DFT results

Task: estimate the r2SCAN result for Pd₂CoGa in I4/mmm, no. 139.
Answer: crystal density 10.31 g/cc, E_compound − E_competing phases 144 meV per atom, cohesive energy per atom 4.28 eV per atom and density of states at the Fermi level 0.26 per eV per atom